## RhAu in I41/amd, No. 141, using the RhPt cell parameters
DFT (PBEsol) results
lowest zone-center optical phonon frequency (negative if imaginary): 147.4 1/cm

## Ga3BNSb3 in Cm, No. 8
DFT (r2SCAN) results
lowest zone-center optical phonon frequency (negative if imaginary): -55.65 1/cm

## SrZnO2 in Cmcm, No. 63
DFT (PBEsol) results
lowest zone-center optical phonon frequency (negative if imaginary): -28.82 1/cm

## VTi2SiC4 in P3m1, No. 156, uniaxial strain ∥ [11-20]: -1.5%, transverse dimensions constant
DFT (r2SCAN) results
lowest zone-center optical phonon frequency (negative if imaginary): 88.01 1/cm

## BaSrMgMoO6 in F-43m, at 10 GPa
DFT (r2SCAN) results
lowest zone-center optical phonon frequency (negative if imaginary): 11.49 1/cm
ε∞ (isotropic average): 4.548
long-wavelength refractive index n∞ averaged over polarisation directions: 2.133
birefringence Δn (ne − no): 0.000

## ordered TiCd0.75Hg0.25 in I4/mmm, No. 139
hybrid DFT (HSE06) results
lowest zone-center optical phonon frequency (negative if imaginary): 75.04 1/cm

## Pd2Cu2Zn in I4/mmm, No. 139
DFT (PBEsol) results
lowest zone-center optical phonon frequency (negative if imaginary): 112.1 1/cm

## In2Ga2P3As in P-4m2, No. 115
DFT (LDA) results
lowest zone-center optical phonon frequency (negative if imaginary): 48.13 1/cm

## ScPd5P in P4/mmm, No. 123
SevenNet-l3i5 (machine-learned potential) results
lowest zone-center optical phonon frequency (negative if imaginary): 83.13 1/cm

## ZrTi2Pt3Si3 in P3m1
DFT (PBEsol) results
lowest zone-center optical phonon frequency (negative if imaginary): 74.44 1/cm

## YPd2Ge2 in I4/mmm, No. 139, [100] axis strained uniaxially by +1%
DFT (PBEsol) results
lowest zone-center optical phonon frequency (negative if imaginary): 73.53 1/cm

## Sc6AlN7 in Immm, No. 71, under biaxial strain of +1.6% in the (001) plane
DFT (r2SCAN) results
lowest zone-center optical phonon frequency (negative if imaginary): -171.8 1/cm

## Na3MnH6 in R-3, -1.2% biaxial strain in the (11-20) plane
DFT (r2SCAN) results
lowest zone-center optical phonon frequency (negative if imaginary): 114.6 1/cm

## Cs2SiH6 in Fm-3m, No. 225
AM05 results
lowest zone-center optical phonon frequency (negative if imaginary): 64.86 1/cm

## LaSc3 in Cmmm, No. 65
hybrid DFT (HSE06) results
lowest zone-center optical phonon frequency (negative if imaginary): 66.92 1/cm

## Rb2PtF6 in Fm-3m
DFT (PBEsol) results
lowest zone-center optical phonon frequency (negative if imaginary): 48.05 1/cm